| crystal | symmetry | functional | bulk modulus K [GPa] |
|---|---|---|---|
| YScCu2Ga2 | P-3m1 | HSEsol | 97 |
| MgNb2O6 | C2/m | SevenNet-0 (machine-learned potential) | 93 |
| LaLu5WO12 | P1 | PET-OMAD-S (machine-learned potential) | 102 |
| ordered In0.5Ga1.5PBi | P-4m2 | PET-OMAD-S (machine-learned potential) | 53 |
| B5N3PAs | Imm2 | DFT-PBEsol | 249 |
| La2AsS | P4/mmm | HISS | 81 |
| ScAg4Al | F-43m | DFT-PBEsol | 108 |
| Hf2WNi | P4/mmm | SevenNet-l3i5 (machine-learned potential) | 165 |
| BaCa2S3 | Immm | SevenNet-l3i5 (machine-learned potential) | 44 |
| chalcopyrite AuInTe2 | - | PBEsol+SOC | 50 |
| LiY2O3H | Immm | DFT-r2SCAN | 156 |
| CoNiVSi3 | I212121 | PET-OMat-S (machine-learned potential) | 157 |